First-principles data

Within r2SCAN+rVV10, the (11-20) surface of SrPtPdO6 in P312 (7.8 Å film) is found to have a γ_surf of 1.54 J/m².
Within PET-OMAD-S (machine-learned potential), intermetallic Pd2AgSn8 in C2/m (remark: without LO-TO splitting) is found to have a top zone-centre optical mode of 171 1/cm.
The Ag(Cu)^0 defect in intermetallic Pt9AgCu2 in P4/mmm (48-atom cell) was studied in r2SCAN, where its density of states within about 0.4 eV of the Fermi energy equals 0.788 states/eV per atom.
Within PBEsol, the (100) face of titanium molybdenum carbide (Ti3MoC4) in I4/mmm (8.6 Å film) is found to have a work function Φ of 4.10 eV.
Within LDA, the (11-20) face of Ga4HgSb4Te in R3m (8.7 Å film) (remark: doubtful: it includes the strain energy of another functional's geometry) is found to have a γ_surf of 0.52 J/m².
In the lab, In (phase not stated) shows a band gap of 0 eV (a metal, no gap). In (indium) in P63/m was studied in HSE06, where its calculated E_g equals 0.00 eV.
The (10-10) face of intermetallic Zr2Ni4ZnAl in P-3m1 (7.0 Å film) was studied in LDA, where its density of states within about 0.2 eV of the Fermi energy equals 0.689 states/eV per atom.
platinum zinc silicide (Pt2ZnSi2) in C2/m was studied in LDA, where its density of states within about 0.4 eV of the Fermi energy equals 0.268 states/eV per atom.
The (100) surface of ScRu2P2 in I4/mmm (7.9 Å film) was studied in HISS, where its density of states within about 0.2 eV of the Fermi energy equals 0.345 states/eV per atom.
When undoped In2Ge2O7 (C2/m) is measured, the band gap is 4.43 eV. Within PBEsol, the Mn(Ge) defect in thortveitite-type indium germanate (1 in 6) (remark: doubtful) is found to have a calculated largest eigenvalue gap in the neighborhood of the Fermi level of 0.893 eV.
Within OFR2, barium tungsten oxide (Ba3W2O9) in R-3m is found to have a calculated largest eigenvalue gap in the neighborhood of the Fermi level of 2.848 eV and a calculated E_LUMO − E_HOMO of 2.848 eV.
Within GW (G0W0@r2SCAN), barium strontium magnesium silicide (Ba4SrMg3Si4) in Pm is found to have a calculated E_g of 0.39 eV.
The (010) surface of CaMg2S3 in Immm (8.1 Å film) was studied in SCAN+rVV10, where its ionization potential equals 5.49 eV.
The Ge(Ga) defect in strontium tantalum gallium oxide (Sr3TaGa2O9) in P-3m1 (1 in 4) was studied in LDA (remark: doubtful: it includes the strain energy of another functional's geometry), where its ΔE_sub equals -1.26 eV.
intermetallic CrPt2Ni in P4/mmm was studied in SevenNet-0 (machine-learned potential), where its elastic stiffness coefficient c44 equals 89.44 GPa and its Poisson's ratio (Voigt–Reuss–Hill average) equals 0.329.
Within mBEEF, silver chromium titanium sulfide (AgCrTiS4) in I212121 is found to have a maximum spin magnetic moment on a single atom of 3.058 μB.
Within HSE06, the (11-20) face of tin phosphide (Sn3P4) in R-3m (10.2 Å film) (remark: doubtful: it includes the strain energy of another functional's geometry) is found to have a γ_surf of 0.49 J/m².
Within HSE03, the (11-20) surface of ZrAuGa in P63mc (6.5 Å film) is found to have a work function Φ of 4.55 eV.
Within PBEsol, the (100) face of hafnium titanium carbide (HfTi2C) in Cmmm (11.4 Å film) is found to have a density of states within about 0.2 eV of the Fermi energy of 1.049 states/eV per atom.
intermetallic FeIrPt6 in C2/m was studied in r2SCAN, where its density of states within about 0.4 eV of the Fermi energy equals 0.767 states/eV per atom, its degree of spin polarisation around E_F equals 3.15 % and its maximum spin magnetic moment on a single atom equals 3.565 μB.
Within PBEsol, a vanadium atom occupying a Hf lattice site in hafnium tantalum boride (HfTaB4) in P6/mmm (1 in 4) is found to have a ΔE_sub of 1.36 eV.
Within r2SCAN+D3(BJ), a sheet of Nb3VTe8 in R-3m (1 layer) (remark: not the ground state; doubtful) is found to have a work function Φ of 4.78 eV.
Within HISS, a sheet of PbMnBr4 in P2/m (1 layer) is found to have a maximum spin magnetic moment on a single atom of 4.716 μB.
Within mBEEF, the (11-20) face of ordered Ge0.5Si2.5C in P3m1 (5.0 Å film) is found to have a density of states within about 0.2 eV of the Fermi energy of 0.485 states/eV per atom.